Calculated properties

Compound; Space group; System; Theory; Remark; Result
inward migration of atomic nitrogen at the (111) surface of copper; -; 2.0 N nm⁻², initial state: lowest-energy site ≤ 2.15 Å deep, final state: lowest-energy site 2.15–4.3 Å deep; BEEF-vdW + harmonic transition-state theory on rescaled rev-vdW-DF2 geometries and vibrations; -; "log10 of the rate constant in s⁻¹ (200 °C) -3.4; log10 of the rate constant in s⁻¹ (300 °C) -0.6; log10 of the rate constant in s⁻¹ (400 °C) 1.4"
amorphous SiO2 with 4.1 OH per nm²; -; "Mo(CO)6 adsorbed on a full inhibitor layer of 2,2,6,6-tetramethyl-3,5-heptanedione (enol) (bound by Hthd + OH* → C11H19O2* + H2O; 1.4 per nm²), less one molecule per cell,, 1.45 nm² cell, gas at 10 Pa"; transition-state theory on HSE06-D3(BJ)//r²SCAN+rVV10; "not checked against measurements; one patch of a glass that a learned potential made; the slab has a lower form; with estimated vibrations"; log10 of the equilibrium fractional coverage by the intact molecule, ignoring reactions (250 °C) -4.5
surface-fluorinated β-Ga2O3(010), 11.6 F nm⁻²; -; reaction Ga(hfac)* + F* + Hhfac(g) → Ga(hfac)2* + HF(g) at a top Ga atom (originally bonded to 3 F and 2 O), 1.37 nm² surface cell; HSE06-D3(BJ)//r²SCAN+rVV10; "not checked against measurements; a state may be metastable; the surface is metastable, as it has a lower form"; reaction energy of the ligand's uptake 0.57 eV
the gas-phase dissociative electron attachment e⁻ + ZrCl2Br2 → ZrCl2Br⁻ + Br; -; -; ωB97M-V//ωB97X-D3(BJ); "not checked against measurements; a ground state's spin is unsure; spin-contaminated"; thermochemical threshold energy at 0 K 2.62 eV
interstitial C at the (10 -6 -4 1)/(8 -6 -2 -9) asymmetric grain boundary (70°) of hcp Ru; -; MLIP stability rank 69/94 (rank 1 most stable), solute coverage 0.99 atoms/nm²; DFT-PBEsol; not checked against measurements; segregation energy from its most stable site in bulk Ru (negative if bound) -0.01 eV
gaseous butylphosphonic acid (BuPO3H2); -; C atom (bonded to 2 H, C and P), one molecule in free space; HSE06 ΔSCF on r²SCAN+rVV10 geometries; -; "core-level C 1s binding energy (from the vacuum level, calibrated to one measured line) 290.91 eV; core-level C 1s binding-energy shift (relative to C bonded to 4 H in gaseous CH4) 0.07 eV"
ZrSiO4; I41/amd; Gd on Si's site; hybrid DFT (HSE06); "a charge may not be stable; the host's gap may be too narrow; not checked against measurements; 4f levels left out"; "transition level above valence band (+1/0) 1.76 eV; transition level below conduction band (+1/0) 4.69 eV; transition level above valence band (0/-1) 1.79 eV; transition level below conduction band (0/-1) 4.66 eV"
cubic Al; Fm-3m, cubic; Mn_Al-N_i pair, cell with 108 lattice sites, defect–defect distance 4.33 Å, 1 bridging host atom, N 4-fold coordinated to Al; PBEsol on rescaled r²SCAN geometries; "not checked against measurements; takes r2SCAN's k-mesh correction, which is too large for this functional; may not be converged with the k-mesh"; binding energy (positive if they attract) 0.080 eV
rutile (100) TiO2/GeO2 SL; -; m = 3 and n = 1 cation layers, stress σ = 0, SG P2/m, parent rutile basis; DFT-PBEsol; the same calculation in PBEsol on the r2SCAN+rVV10 structure missed its lab check; "optical permittivity along a 6.31; optical permittivity along b 6.35; optical permittivity along c 7.85"
reaction ZrCp2* + H* → Zr(Cp)* + CpH* on Si-terminated ZrSi2(021) (axes c < a < b); -; -; optB88-vdW//rev-vdW-DF2; this method puts whole depositions too far uphill; reaction energy (each species adsorbed separately) -0.09 eV
tetragonal (P4mm) BaTiO3(001) sandwiched between RuO2-terminated SrRuO3(001) electrodes under short-circuit conditions; -; 17 cation planes thick, ending in BaO, cubic perovskite SrRuO3 strained to fit the film, abrupt single-domain model, with Ca in place of all the outermost cations at its top interface, polarized toward the top interface, at the interface that the polarization points toward; r²SCAN+rVV10; not checked against measurements; "distance from the film's outermost cations to the electrode's first plane 1.80 Å; buckling of the electrode's first plane 0.10 Å; Bader charge of the nearer half of the electrode -2.20 e/nm²; mean Bader charge of the film's outermost O -1.15 e; greatest height of the film's O beyond its outermost cations -0.08 Å"
zincblende InP; -; indium-site vacancy (V_In), total magnetization (μB): 1 for q = -2, 0 for q = -3; DFT (r2SCAN); "from an extrapolated curve; such values missed their lab check"; "relaxation energy (charge -2, from the geometry of charge -3) 0.16 eV; Huang Rhys factor (charge -2, from the geometry of charge -3) 15"
Al(CH3)I2 adsorbed on the Mo (111) facet; -; -; RPBE//rev-vdW-DF2; the same calculation in rev-vdW-DF2 missed its lab check; "adsorption energy (negative if bound) -2.79 eV; formation energy (against Al(s), CH4(g), HI(g) and H2(g)) -4.03 eV"
[Co(C4H5NO4)(H2O)3] (solvent: water); -; "octahedral, quartet, ligand bound by 1 amine N and 2 carboxyl O; ligand, in any protonation state: iminodiacetate"; ωB97M-V/SMD//B3LYP-D4 with 12 explicit outer waters; -; total intrinsic atomic orbital charge on the outer waters -0.06 e
a free-standing (100) film of 6 cation layers cut from polar orthorhombic (Pca21) ZrO2; -; polar axis c, at -1.5% biaxial strain, bare; r²SCAN+rVV10; not checked against measurements; "effective coordination number in cation layer 1 (counted from the surface, mean of both faces) 4.8; effective coordination number in cation layer 2 (counted from the surface, mean of both faces) 6.1; effective coordination number in cation layer 3 (counted from the surface, mean of both faces) 6.5"
P21/c ZrO2 with 3.12% of the cations replaced by Y and 3.12% by Nb; -; no applied stress, one SQS realization with cell contents Zr30YNbO64; r²SCAN+rVV10; -; "mean static permittivity (at fixed strain) 20.2; lowest principal static permittivity (at fixed strain) 16.3; middle principal static permittivity (at fixed strain) 21.3; highest principal static permittivity (at fixed strain) 23.0"
single water molecule incorporated molecularly or as two hydroxyl groups in amorphous indium gallium zinc oxide (In:Ga:Zn = 3:1:2); -; Fermi level at the conduction band minimum, against water vapour; HSE06 (relaxed in HSE06); "a learned potential made the glass; not checked against measurements, and a related check on crystals missed; without dispersion"; "standard deviation over sites beside voids of the formation energy (charge 0, as two hydroxyls) 0.46 eV; standard deviation over sites beside voids of the formation energy (charge 0, as a whole molecule) 0.23 eV"
clean (100) surface of TiN; -; "reaction MoF6 → MoF6* (between the inhibitors) at a full inhibitor layer of butanethiol (bound by BuSH → C4H9S* + ½ H2; 5.6 per nm²), less one molecule per cell,, 1.78 nm² supercell"; r²SCAN+rVV10; "not checked against measurements; the adsorbed precursor is ionized, so this holds only at about one per cell; the inhibitors move aside, over an unknown barrier; the reference layer relaxed to a lower form; the top may be a constrained point on the way into the layer"; activation barrier (from the adsorbed state) 0.13 eV
hexagonal wurtzite AlN(0001) slab between the Ti-terminated (111) surfaces of two TiN electrodes shorted together; -; sharp-interface monodomain model, 16 cation planes, TiN (NaCl prototype, Fm-3m) strained to the film's in-plane cell; PBEsol with a finer k-mesh on r²SCAN+rVV10 geometries; "the same calculation in HSE06 missed its lab check; sensitive to spin"; "electron barrier (interface that the polarization points away from) 1.81 eV; electron barrier (interface that the polarization points toward) 2.10 eV; hole barrier (interface that the polarization points away from) 2.41 eV; hole barrier (interface that the polarization points toward) 2.13 eV"
polar orthorhombic (Pca21) HfO2; -; (111)-oriented film under -3% epitaxial (biaxial) strain, coherent switching by the shift-across (SA) path through Pbcm; DFT-PBEsol; not checked against measurements; "switching barrier 142.1 meV per formula unit; spontaneous polarization (half the charge switched along c) 65.4 μC/cm²"
amorphous In-Ga-Zn oxide (In:Ga:Zn = 2:1:1); -; "In atom (neighbours O at 2.09, 2.10, 2.15, 2.16, 2.19 and 2.58 Å; nearest metal Zn at 3.03 Å), defect-free, quenched sample 7"; r²SCAN ΔSCF; "not checked against measurements; a learned potential made the glass"; core-level In 3d binding-energy shift (relative to its element's mean in the defect-free film) -0.30 eV
a-HfF4; -; reaction Hf* + 4 F* + pyridine(g) → Hf vacancy + HfF4(py)(g) (py = pyridine) at a top Hf atom (originally bonded to 6 F), 1.39 nm² surface cell; r²SCAN+rVV10; "not checked against measurements; one site of one small amorphous model"; overall reaction energy per atom removed 1.80 eV
bare NiAl (110) substrate; -; "surface Ni atom (bonded to H, 6 Al and 4 Ni, and to Si of the adsorbate; 0.1 Å above the adsorbate-free surface's top heavy atom; one of 2 alike) beside intact adsorbed SiH3Cl, at a coverage of 1.08/nm²"; r²SCAN on r²SCAN+rVV10 geometries; "partly dissociated, with a bond stretched by over 18%; at best metastable, as a reacted form is lower"; "Bader charge of Ni (ground state) -1.35 e; Bader charge of Ni (with the core hole, counting its charge) -0.57 e"
Al(CH3CH(CH2)CH3)* → Al* + CH3CH(CH2)CH3* on Al/Rh-terminated RhAl(110); -; -; rev-vdW-DF2; this method missed its lab check; activation barrier from the adsorbed reactant 1.38 eV
a-InGaZnO4; -; "O atom (bonded to 2 In and 1 Ga; 2.88 Å from the defect) at interstitial H (charge -1; as H on metal; nearest metals Zn at 1.7 Å, In at 1.9 Å, Zn at 2.4 Å, In at 3.1 Å and Ga at 3.5 Å)"; HSE06 on r²SCAN geometries; "such values missed their lab check; a learned potential made the glass; usually not the lowest form at this charge"; quadrupole coupling C_Q of ¹⁷O 4.61 MHz
gas-phase dissociation ZrCl2(NMe2) → ZrCl(NMe2) + Cl; -; -; PBE0-D3(BJ)//ωB97X-D3(BJ); "not checked against measurements; a ground state's spin is unsure"; bond dissociation energy at 0 K 5.37 eV
MgO; Fm-3m; recoiling O atom, bonded to 6 Mg, 184-atom cell at 0 K, kicked about 3° off [211], 33° from pointing at a bonded neighbour, on a line that passes 1.1 Å from the Mg atom 1.8 Å ahead, one trajectory after a recoil of 74 eV; r²SCAN molecular dynamics; the pseudopotentials are a few % off in the closest collision; "kinetic energy of the struck atom (at 2.64 fs) 68.89 eV; kinetic energy of the struck atom (at 3.79 fs) 61.97 eV; kinetic energy of the struck atom (at 5.81 fs) 51.33 eV; kinetic energy of the struck atom (at 8.47 fs) 51.54 eV; kinetic energy of the struck atom (at 12.22 fs) 18.85 eV; kinetic energy of the struck atom (at 18.35 fs) 19.06 eV"
wurtzite AlN co-doped with Ca (8.33% of cation sites) and Zr (8.33% of cation sites); -; (0001) monodomain film, in-plane biaxial strain +1%, a single quasi-random Al40Ca4Zr4N48 configuration; DFT-PBEsol; the same calculation in r2SCAN+rVV10 missed its lab check; piezoelectric constant d33,f of a clamped film (along its normal) 8.78 pm/V
near-interface Si dangling-bond defect (two Ge neighbors, one Si neighbor) in HfO2/SiO2/strained Si0.75Ge0.25(001) (lattice-matched in plane to Si); -; 0.6 Å into the Si0.75Ge0.25 from interface 4, the lower (001) face of Si0.75Ge0.25 against SiO2, total charge -1, reaction: Si-H + H in a bond of the channel → bare Si + H2; DFT (r2SCAN); "one path at one site in one model; the bonds that change differ from those named; only H's modes are counted, with one too many at the saddle; the same calculation in HSE06 missed its lab check"; "zero-point correction to the forward barrier (with hydrogen) -0.077 eV; zero-point correction to the forward barrier (with deuterium) -0.055 eV; zero-point correction to the reverse barrier (with hydrogen) -0.025 eV; zero-point correction to the reverse barrier (with deuterium) -0.018 eV; zero-point correction to the reaction energy (with hydrogen) -0.052 eV; zero-point correction to the reaction energy (with deuterium) -0.037 eV"
gaseous P(g) atom; -; lowest unrestricted SCF solution found; scalar-relativistic r²SCAN; -; "net number of unpaired spins 3; highest occupied orbital energy -6.68 eV"
gas-phase oxidative-addition pathway from IrCl3 + H2 to IrH2Cl3; -; -; transition-state theory with Eckart tunneling on PBE0-D3(BJ)//ωB97X-D3(BJ); "the same calculation in ωB97M-V missed its lab check on rates; a lower saddle may exist; needs a change of spin, so may be far slower; overstated, as the saddle lies below the reactants; may be far slower at low pressure; strong spin-orbit coupling is left out"; "log10 of the rate constant in cm³ molecule⁻¹ s⁻¹ (100 °C, triplet path, high-pressure limit) -8.9; log10 of the rate constant in cm³ molecule⁻¹ s⁻¹ (200 °C, triplet path, high-pressure limit) -9.1; log10 of the rate constant in cm³ molecule⁻¹ s⁻¹ (300 °C, triplet path, high-pressure limit) -9.4; log10 of the rate constant in cm³ molecule⁻¹ s⁻¹ (400 °C, triplet path, high-pressure limit) -9.6"
gas-phase abstraction Pt(CH3)2(cod) + Cl → Pt(CH2)(CH3)(cod) + HCl; -; cod: 1,5-cyclooctadiene; ωB97X-D3(BJ); -; "reaction entropy at 298 K and 1 bar 29.2 J/(mol K); zero-point contribution to the reaction enthalpy -16.5 kJ/mol"